Simulation summary

amorphous GaZnO_x (Ga/Zn = 1/5), Zn atom (bonded to 3 O and 1 H; to 4 O without the defect; 1.71 Å from the defect) (the lower in coupling of 2 such) at an O vacancy holding two H (charge 0; as two H on metals; the missing O was bonded to 1 Ga and 3 Zn; nearest metals Ga at 1.8 Å, Zn at 2.0 Å, Zn at 2.7 Å, Zn at 2.8 Å and Zn at 3.1 Å); HSE06 on r²SCAN geometries (remark: such values missed their lab check; a learned potential made the glass); ⁶⁷Zn quadrupole coupling constant (C_Q) -14.3 MHz
a-InGaZnO (In:Ga:Zn = 2:1:3), Zn atom (bonded to 4 O; 3.96 Å from the defect) at interstitial H (charge +1; as a hydroxyl; nearest metals In at 2.7 Å, In at 2.8 Å, Zn at 2.8 Å, Zn at 2.8 Å and Ga at 3.1 Å); HSE06 on r²SCAN geometries (remark: such values missed their lab check; a learned potential made the glass; includes a lasting rearrangement of the glass); ⁶⁷Zn quadrupole coupling constant (C_Q) 17.4 MHz
amorphous InZnO_x (In/Zn = 1/3), Zn atom (bonded to 4 O at 1.95 to 2.00 Å), defect-free, quenched sample 6; HSE06 on r²SCAN geometries (remark: such values missed their lab check; a learned potential made the glass); ⁶⁷Zn quadrupole coupling constant (C_Q) 24.3 MHz
amorphous InZnO_x (In/Zn = 1/1), Zn atom (bonded to 4 O; 3.80 Å from the defect) at an O vacancy holding one H (charge +1; as H on metal; the missing O was bonded to 1 In and 3 Zn; nearest metals In at 1.8 Å, Zn at 2.1 Å, Zn at 2.3 Å, Zn at 3.1 Å and Zn at 3.3 Å); r²SCAN (remark: such values missed their lab check; a learned potential made the glass; includes a lasting rearrangement of the glass); ⁶⁷Zn quadrupole coupling constant (C_Q) 34.9 MHz; asymmetry ηQ of the quadrupole coupling tensor 0.27
amorphous GaZnO_x (Ga/Zn = 1/1), Zn atom (bonded to 4 O; 3.89 Å from the defect) at interstitial H (charge -1; as a hydroxyl; nearest metals Ga at 2.3 Å, Zn at 2.4 Å, Zn at 2.6 Å, Zn at 2.7 Å and Zn at 2.9 Å); LAK on r²SCAN geometries (remark: such values missed their lab check; a learned potential made the glass; metals trap two of the electrons); ⁶⁷Zn quadrupole coupling constant (C_Q) 24.5 MHz
a-InGaZnO (In:Ga:Zn = 1:4:1), Zn atom (with a share of the trapped electrons; neighbours O at 1.98, 2.00 and 2.12 Å; nearest metal Ga at 2.47 Å; 1.71 Å from the defect) at an O vacancy (charge 0; the missing O was bonded to 1 In, 2 Ga and 1 Zn; nearest metals Ga at 1.5 Å, Zn at 1.7 Å, Ga at 2.3 Å, In at 2.3 Å and Ga at 3.5 Å); r²SCAN (remark: such values missed their lab check; a learned potential made the glass); ⁶⁷Zn quadrupole coupling constant (C_Q) 14.3 MHz; asymmetry ηQ of the quadrupole coupling tensor 0.81
amorphous InZnO_x (In/Zn = 1/2), Zn atom (bonded to 5 O at 2.00 to 2.22 Å), defect-free, quenched sample 7; HSE06 on r²SCAN geometries (remark: such values missed their lab check; a learned potential made the glass); ⁶⁷Zn quadrupole coupling constant (C_Q) 10.5 MHz
amorphous GaZnO_x (Ga/Zn = 2/1), Zn atom (bonded to 4 O; to 5 O without the defect; 3.87 Å from the defect) at interstitial H (charge -1; as a hydroxyl; nearest metals Ga at 2.2 Å, Ga at 2.2 Å, Zn at 2.4 Å, Ga at 2.9 Å and Ga at 3.1 Å); HSE06 on r²SCAN geometries (remark: such values missed their lab check; a learned potential made the glass; metals trap two of the electrons); ⁶⁷Zn quadrupole coupling constant (C_Q) 17.1 MHz